Calculated properties

compound & system & theory & remark & energy of formation for charge state +1 [eV] \\
\hline
Cl on O's site in amorphous In-Zn oxide (In:Zn = 1:2) & at an O site originally bonded to Zn at 1.92 Å, Zn at 1.99 Å, Zn at 2.08 Å, In at 2.10 Å, Fermi level at the conduction band minimum, against ½Cl2 and ½O2 & HSE06 & a learned potential made the glass; not checked against measurements; one site in one model & 1.30 \\